Simulation summary

With TASK, we obtain for Ti_In + H near the a-Al2O3/bixbyite-In2O3(001) interface (3.7 Å into the bixbyite In2O3 from interface 1) (remark: one site in one model; shallow levels aren't counted) a q (stable for all EF in the bixbyite In2O3 gap) of 2 e.